Relaxed structures from a DFT study of Mn on In's site at the In core of the Lomer edge dislocation in InP (F-43m)

They can include metastable forms and reference structures, such as a clean host or a free molecule. Learned potentials proposed many of the starting structures, and made any amorphous part.

The defect in the dipole's cell (In279MnP280, charge +1, net moment 3 μB), relaxed in r2SCAN:
560
Lattice="20.6708 -20.9767 -2.0937 20.6722 20.9767 2.0832 0 0 16.707" pbc="T T T"
In 20.704 -18.761 -0.005
P 22.86 -17.256 -0.006
P 18.73 -17.208 -0.006
In 21.262 -12.77 -0.007
In 25.397 -12.801 -0.009
In 17.211 -12.646 -0.006
In 13.135 -12.448 -0.005
P 23.347 -11.26 -0.009
P 27.554 -11.344 -0.007
P 19.282 -11.197 -0.008
P 11.026 -11.092 -0.005
P 15.235 -11.097 -0.007
In 8.943 -6.935 0.001
In 13.122 -6.905 -0.015
In 17.192 -6.817 -0.013
In 21.202 -6.736 -0.01
In 25.359 -6.734 -0.007
In 33.807 -6.651 -0.008
In 29.584 -6.649 -0.008
P 11.024 -5.563 0.018
P 6.941 -5.429 -0.004
P 15.123 -5.39 -0.035
P 19.127 -5.217 -0.012
P 23.239 -5.223 -0.005
P 27.416 -5.173 -0.008
P 35.976 -5.176 -0.009
P 31.696 -5.059 -0.008
In 9.658 -1.21 0.032
In 12.403 -1.211 0.031
In 16.337 -0.864 -0.035
In 1.568 -0.764 0.001
In 5.724 -0.838 0.006
In 20.479 -0.768 -0.005
In 24.688 -0.735 -0.006
In 38.703 -0.734 -0.01
In 28.969 -0.647 -0.008
In 34.421 -0.646 -0.009
P 20.231 -20.207 2.083
In 23.123 -15.779 2.082
In 19.004 -15.741 2.082
P 25.28 -14.309 2.081
P 21.11 -14.245 2.082
P 17.119 -14.079 2.083
In 23.364 -9.757 2.08
In 27.549 -9.794 2.081
In 11.032 -9.683 2.079
In 15.225 -9.695 2.082
In 19.296 -9.747 2.078
P 8.918 -8.334 2.089
P 13.136 -8.312 2.076
P 25.452 -8.253 2.081
P 17.269 -8.242 2.075
P 21.314 -8.215 2.079
P 29.623 -8.204 2.081
In 11.018 -4.138 2.094
In 7.053 -4.015 2.089
In 14.997 -4.008 2.079
In 18.902 -3.764 2.082
In 23.019 -3.738 2.083
In 27.264 -3.661 2.081
In 36.126 -3.662 2.079
In 31.695 -3.509 2.08
P 9.073 -2.584 2.094
P 12.968 -2.59 2.097
P 5.252 -2.276 2.088
P 16.796 -2.271 2.079
P 20.884 -2.22 2.084
P 25.049 -2.206 2.082
P 38.342 -2.206 2.078
P 29.366 -2.114 2.081
P 34.025 -2.115 2.079
In 8.509 2.018 2.092
In 13.54 2.006 2.081
In 4.212 2.187 2.09
In 17.829 2.179 2.087
In 22.012 2.21 2.084
In 26.106 2.25 2.082
In 37.285 2.252 2.078
In 29.919 2.76 2.08
In 33.472 2.76 2.079
P 11.022 3.211 2.086
P 6.461 3.614 2.087
P 15.582 3.608 2.086
P 19.854 3.711 2.085
P 23.987 3.763 2.083
P 27.812 4.073 2.082
P 35.579 4.074 2.079
P 31.695 4.474 2.08
In 8.944 8.016 2.087
In 13.1 8.013 2.086
In 17.317 8.164 2.082
In 21.447 8.187 2.077
In 25.505 8.322 2.08
In 29.588 8.53 2.08
P 11.023 9.61 2.086
P 15.163 9.626 2.085
P 19.368 9.705 2.082
P 23.428 9.764 2.079
P 27.482 9.872 2.081
In 25.528 14.143 2.081
In 17.361 14.239 2.085
In 21.516 14.232 2.084
P 23.594 15.749 2.082
P 19.483 15.751 2.083
In 20.703 -18.761 4.17
P 22.859 -17.255 4.17
P 18.729 -17.207 4.171
In 21.261 -12.767 4.17
In 25.397 -12.801 4.17
In 17.212 -12.646 4.171
In 13.134 -12.446 4.172
P 23.347 -11.259 4.17
P 27.554 -11.344 4.169
P 19.281 -11.192 4.169
P 11.03 -11.082 4.172
P 15.235 -11.096 4.17
In 8.944 -6.924 4.174
In 13.1 -6.917 4.171
In 17.194 -6.827 4.169
In 21.205 -6.739 4.17
In 25.359 -6.734 4.17
In 33.806 -6.651 4.168
In 29.584 -6.649 4.169
P 11.02 -5.548 4.176
P 6.931 -5.437 4.175
P 15.113 -5.428 4.169
P 19.129 -5.225 4.17
P 23.24 -5.223 4.171
P 27.417 -5.174 4.169
P 35.974 -5.176 4.168
P 31.696 -5.059 4.168
In 9.651 -1.222 4.178
In 12.392 -1.222 4.176
In 1.566 -0.765 4.176
In 5.722 -0.841 4.176
In 16.321 -0.842 4.173
In 20.479 -0.768 4.173
In 24.689 -0.735 4.171
In 38.701 -0.734 4.167
In 28.97 -0.647 4.169
In 34.421 -0.646 4.168
P 7.936 0.619 4.175
P 14.107 0.617 4.174
P 3.752 0.74 4.176
P 18.292 0.736 4.175
P 22.486 0.766 4.172
P 26.703 0.829 4.171
P 36.689 0.83 4.166
P 30.579 1.378 4.168
P 32.812 1.378 4.168
In 11.022 4.809 4.174
In 6.655 5.111 4.175
In 15.386 5.102 4.174
In 19.59 5.187 4.175
In 23.714 5.227 4.171
In 27.701 5.509 4.17
In 35.693 5.508 4.167
In 31.697 5.827 4.168
P 8.921 6.447 4.174
P 13.123 6.445 4.175
P 17.434 6.659 4.174
P 21.605 6.72 4.174
P 25.598 6.892 4.17
P 29.593 7.141 4.17
P 33.801 7.139 4.167
In 11.024 11.173 4.174
In 15.169 11.177 4.174
In 19.351 11.207 4.173
In 23.415 11.211 4.17
In 27.492 11.272 4.17
P 17.268 12.717 4.173
P 25.442 12.718 4.168
P 13.097 12.77 4.174
P 21.402 12.751 4.171
In 19.7 17.237 4.172
In 23.814 17.211 4.173
P 21.835 18.757 4.171
P 20.231 -20.207 6.259
In 23.123 -15.779 6.258
In 19.004 -15.742 6.259
P 25.282 -14.311 6.26
P 21.11 -14.245 6.258
P 17.119 -14.079 6.26
In 23.364 -9.757 6.259
In 27.549 -9.794 6.258
In 11.032 -9.684 6.265
In 15.226 -9.696 6.259
In 19.297 -9.748 6.26
P 8.919 -8.334 6.259
P 13.136 -8.315 6.265
P 25.452 -8.253 6.258
P 17.27 -8.244 6.261
P 21.315 -8.215 6.261
P 29.622 -8.203 6.258
In 11.02 -4.133 6.257
In 7.055 -4.015 6.261
In 14.993 -4.01 6.258
In 18.901 -3.764 6.26
In 23.018 -3.738 6.259
In 27.264 -3.661 6.258
In 36.126 -3.662 6.256
In 31.695 -3.509 6.257
P 9.072 -2.584 6.26
P 12.969 -2.587 6.256
P 5.252 -2.278 6.263
P 16.794 -2.272 6.265
P 20.883 -2.22 6.26
P 25.048 -2.206 6.259
P 38.342 -2.206 6.255
P 29.366 -2.115 6.258
P 34.025 -2.115 6.256
In 8.507 2.02 6.259
In 13.54 2.008 6.266
In 4.211 2.188 6.262
In 17.827 2.176 6.263
In 22.012 2.209 6.261
In 26.106 2.25 6.259
In 37.285 2.252 6.255
In 29.919 2.76 6.256
In 33.472 2.76 6.257
P 11.022 3.211 6.263
P 6.459 3.615 6.263
P 15.583 3.609 6.263
P 19.853 3.709 6.265
P 23.987 3.763 6.26
P 27.812 4.073 6.257
P 35.578 4.074 6.256
P 31.695 4.474 6.256
In 8.944 8.016 6.262
In 13.1 8.013 6.262
In 17.317 8.164 6.266
In 21.448 8.187 6.269
In 25.504 8.321 6.26
In 29.593 8.536 6.257
P 11.023 9.61 6.263
P 15.163 9.626 6.263
P 19.368 9.705 6.265
P 23.429 9.766 6.264
P 27.481 9.871 6.259
In 25.522 14.14 6.258
In 17.359 14.238 6.261
In 21.512 14.231 6.26
P 19.479 15.75 6.26
P 23.588 15.746 6.259
In 20.705 -18.761 8.347
P 22.863 -17.257 8.347
P 18.73 -17.208 8.347
In 21.262 -12.769 8.347
In 25.397 -12.8 8.347
In 17.211 -12.646 8.348
In 13.135 -12.448 8.349
P 23.347 -11.259 8.347
P 27.553 -11.344 8.346
P 19.282 -11.196 8.348
P 11.026 -11.092 8.35
P 15.235 -11.097 8.348
In 8.943 -6.934 8.347
In 17.193 -6.821 8.35
In 21.201 -6.735 8.35
In 25.358 -6.734 8.347
In 33.806 -6.65 8.345
In 29.583 -6.649 8.346
P 11.025 -5.566 8.328
P 23.238 -5.223 8.347
P 27.416 -5.173 8.347
P 35.975 -5.175 8.345
P 31.695 -5.059 8.346
In 9.662 -1.195 8.315
In 12.397 -1.195 8.313
In 5.722 -0.839 8.345
In 24.687 -0.736 8.347
In 38.702 -0.734 8.343
In 28.969 -0.647 8.346
In 34.421 -0.646 8.344
P 7.933 0.625 8.349
P 18.29 0.731 8.348
P 22.485 0.765 8.348
P 26.7 0.828 8.348
P 36.689 0.83 8.343
P 30.578 1.378 8.345
P 32.811 1.378 8.345
In 11.019 4.816 8.344
In 27.698 5.508 8.345
In 35.692 5.508 8.344
In 31.695 5.827 8.345
P 25.593 6.889 8.349
P 29.591 7.14 8.344
P 33.8 7.139 8.343
In 27.492 11.274 8.346
P 21.402 12.754 8.35
In 19.699 17.237 8.348
In 23.814 17.211 8.347
P 21.834 18.757 8.347
In 13.122 -6.91 8.355
P 6.941 -5.429 8.355
P 15.124 -5.398 8.367
P 19.126 -5.219 8.352
In 16.332 -0.871 8.381
In 1.567 -0.764 8.351
In 20.478 -0.769 8.35
P 14.125 0.623 8.359
P 3.753 0.741 8.351
In 6.656 5.107 8.353
In 15.381 5.095 8.356
In 19.574 5.161 8.367
In 23.708 5.223 8.351
P 8.919 6.45 8.35
P 13.122 6.445 8.351
P 17.429 6.651 8.356
P 21.59 6.703 8.36
In 11.023 11.173 8.351
In 15.168 11.178 8.351
In 19.351 11.211 8.351
In 23.418 11.218 8.35
P 17.266 12.719 8.351
P 25.445 12.723 8.35
P 13.096 12.771 8.351
P 20.241 -20.208 10.436
In 23.124 -15.78 10.435
In 19.004 -15.742 10.436
P 25.282 -14.311 10.435
P 21.111 -14.247 10.435
P 17.119 -14.08 10.436
In 23.363 -9.756 10.436
In 27.549 -9.793 10.435
In 11.03 -9.69 10.438
In 15.228 -9.696 10.438
In 19.297 -9.749 10.436
P 8.921 -8.333 10.437
P 13.132 -8.32 10.439
P 25.452 -8.253 10.435
P 17.271 -8.244 10.437
P 21.314 -8.214 10.438
P 29.622 -8.203 10.434
In 11.027 -4.187 10.418
In 7.06 -4.012 10.445
In 18.864 -3.741 10.43
In 23.01 -3.74 10.435
In 27.26 -3.66 10.435
In 36.128 -3.662 10.433
In 31.694 -3.508 10.434
P 9.112 -2.594 10.394
P 12.95 -2.604 10.384
P 5.267 -2.268 10.442
P 20.872 -2.226 10.435
P 25.04 -2.207 10.436
P 38.346 -2.206 10.432
P 29.363 -2.114 10.435
P 34.026 -2.115 10.433
In 8.525 2.023 10.429
In 4.217 2.189 10.436
In 21.999 2.2 10.44
In 26.099 2.249 10.435
In 37.285 2.252 10.431
In 29.916 2.759 10.432
In 33.469 2.76 10.434
P 11.015 3.222 10.435
P 6.469 3.609 10.443
P 15.558 3.595 10.444
P 23.974 3.756 10.439
P 27.807 4.071 10.434
P 35.577 4.073 10.432
P 31.692 4.474 10.432
In 8.944 8.018 10.439
In 13.098 8.013 10.44
In 17.315 8.166 10.441
In 21.448 8.193 10.44
In 25.504 8.323 10.436
In 29.588 8.53 10.433
P 11.023 9.611 10.439
P 15.161 9.627 10.439
P 19.366 9.707 10.44
P 23.429 9.768 10.438
P 27.482 9.873 10.435
In 25.53 14.146 10.439
In 17.361 14.24 10.439
In 21.516 14.234 10.438
P 23.594 15.749 10.437
P 19.482 15.751 10.438
In 15.039 -3.957 10.457
P 16.814 -2.175 10.548
In 13.505 1.994 10.454
In 17.777 2.124 10.457
P 19.815 3.667 10.46
In 20.706 -18.761 12.525
P 22.863 -17.257 12.523
P 18.731 -17.209 12.524
In 21.262 -12.77 12.524
In 25.397 -12.8 12.523
In 17.212 -12.647 12.525
In 13.134 -12.449 12.525
P 23.347 -11.26 12.523
P 27.553 -11.344 12.523
P 19.282 -11.197 12.524
P 11.026 -11.092 12.526
P 15.234 -11.099 12.525
In 8.947 -6.936 12.527
In 13.113 -6.916 12.525
In 17.2 -6.817 12.523
In 21.195 -6.73 12.523
In 25.357 -6.734 12.523
In 33.807 -6.65 12.522
In 29.583 -6.649 12.523
P 11.024 -5.554 12.524
P 6.944 -5.431 12.528
P 15.117 -5.409 12.522
P 19.125 -5.206 12.523
P 23.236 -5.223 12.524
P 27.415 -5.173 12.523
P 35.976 -5.175 12.522
P 31.695 -5.059 12.522
In 9.595 -1.334 12.525
In 12.56 -1.319 12.52
In 1.579 -0.764 12.529
In 5.742 -0.833 12.528
Mn 16.253 -0.836 12.525
In 20.429 -0.79 12.527
In 24.667 -0.739 12.524
In 38.707 -0.734 12.52
In 28.962 -0.646 12.523
In 34.422 -0.646 12.521
P 8.003 0.611 12.528
P 14.161 0.616 12.528
P 18.153 0.604 12.534
P 3.772 0.745 12.529
P 22.444 0.75 12.525
P 26.684 0.825 12.524
P 36.692 0.829 12.52
P 30.574 1.378 12.521
P 32.808 1.376 12.521
In 11.016 4.817 12.528
In 6.657 5.109 12.529
In 15.38 5.095 12.529
In 19.577 5.176 12.527
In 23.708 5.225 12.525
In 27.697 5.506 12.522
In 35.692 5.507 12.52
In 31.695 5.826 12.521
P 13.12 6.445 12.528
P 8.918 6.452 12.528
P 17.427 6.655 12.528
P 21.594 6.71 12.526
P 25.593 6.889 12.524
P 29.589 7.137 12.521
P 33.799 7.137 12.52
In 11.023 11.173 12.528
In 15.168 11.179 12.527
In 19.351 11.212 12.527
In 23.418 11.217 12.526
In 27.494 11.273 12.523
P 17.266 12.719 12.527
P 25.446 12.722 12.525
P 13.096 12.772 12.528
P 21.403 12.754 12.526
In 19.705 17.238 12.525
In 23.824 17.213 12.524
P 21.844 18.759 12.524
P 16.823 -2.167 14.505
P 20.232 -20.207 14.613
In 23.124 -15.781 14.612
In 19.004 -15.742 14.613
P 25.283 -14.312 14.61
P 21.111 -14.247 14.612
P 17.119 -14.08 14.613
In 23.363 -9.756 14.611
In 27.549 -9.793 14.612
In 11.03 -9.69 14.614
In 15.227 -9.695 14.611
In 19.297 -9.748 14.611
P 8.922 -8.332 14.617
P 13.132 -8.319 14.612
P 25.451 -8.253 14.612
P 17.271 -8.243 14.609
P 21.313 -8.213 14.609
P 29.622 -8.203 14.611
In 11.022 -4.19 14.631
In 7.055 -4.014 14.612
In 15.045 -3.947 14.579
In 18.871 -3.742 14.615
In 23.013 -3.74 14.613
In 27.261 -3.66 14.611
In 36.129 -3.662 14.61
In 31.695 -3.508 14.61
P 5.266 -2.267 14.616
P 20.876 -2.225 14.617
P 25.042 -2.206 14.612
P 38.347 -2.206 14.608
P 29.363 -2.114 14.611
P 34.026 -2.115 14.61
In 8.527 2.021 14.628
In 13.507 1.993 14.601
In 17.782 2.13 14.603
In 4.218 2.189 14.622
In 21.999 2.201 14.612
In 26.099 2.248 14.612
In 37.285 2.252 14.608
In 29.916 2.759 14.611
In 33.469 2.759 14.609
P 11.016 3.222 14.621
P 6.471 3.608 14.614
P 15.559 3.596 14.614
P 19.818 3.672 14.597
P 23.975 3.756 14.611
P 27.806 4.07 14.61
P 35.577 4.072 14.608
P 31.692 4.473 14.61
In 8.944 8.018 14.618
In 13.098 8.013 14.616
In 17.315 8.166 14.615
In 21.448 8.192 14.613
In 25.505 8.323 14.612
In 29.588 8.529 14.61
P 11.023 9.611 14.617
P 15.161 9.627 14.616
P 19.366 9.707 14.614
P 23.43 9.767 14.613
P 27.483 9.872 14.611
In 25.527 14.144 14.613
In 17.362 14.24 14.615
In 21.517 14.234 14.614
P 19.484 15.752 14.614
P 23.596 15.751 14.613
P 9.111 -2.594 14.654
P 12.945 -2.606 14.656
P 7.939 0.622 16.708
P 14.12 0.618 16.696
P 3.755 0.742 16.707
P 18.293 0.735 16.71
P 22.486 0.766 16.702
P 26.701 0.829 16.701
P 36.689 0.83 16.697
P 30.578 1.378 16.699
P 32.812 1.378 16.698
In 11.019 4.816 16.712
In 6.657 5.106 16.704
In 15.381 5.095 16.701
In 19.575 5.164 16.689
In 23.708 5.223 16.699
In 27.697 5.505 16.699
In 35.692 5.507 16.697
In 31.695 5.826 16.698
P 8.919 6.45 16.706
P 13.122 6.446 16.705
P 17.429 6.652 16.7
P 21.591 6.704 16.694
P 25.593 6.888 16.699
P 29.59 7.137 16.699
P 33.8 7.137 16.697
In 11.023 11.173 16.705
In 15.168 11.179 16.704
In 19.352 11.211 16.702
In 23.418 11.216 16.7
In 27.495 11.273 16.699
P 17.267 12.719 16.703
P 25.447 12.721 16.7
P 13.097 12.771 16.704
P 21.403 12.754 16.702
In 19.706 17.238 16.702
In 23.824 17.213 16.702
P 21.844 18.759 16.701
